Calculated properties

| Formula | Symmetry | Method | Result |
|---|---|---|---|
| SnGeF6 | #225 | HSE06 | calculated lowest direct bandgap 5.46 eV; calculated Eg^SOC 4.90 eV; calculated minimum direct band gap with spin-orbit coupling 5.43 eV |
| C8H8Cl2N4 | #2 | r2SCAN+rVV10 shifted to the HSE06 gap | optical absorption edge at 1 μm⁻¹ (direct transitions only) 4.11 eV; calculated excess of the optical onset over the energy gap 0.00 eV; optical absorption edge at 10 μm⁻¹ (direct transitions only) 4.18 eV; optical absorption coefficient for vertical transitions at a wavelength of 589 nm 0.00 per μm; η_max of an ideal 0.5 μm thick solar cell (direct transitions only) 0.0 % |
| Na2TlScBr6 | #146 | r2SCAN+rVV10 | enthalpy of formation -1.66 eV atom⁻¹ |
| La2CoZnIn | #123 | r2SCAN | enthalpy of formation -0.26 eV atom⁻¹ |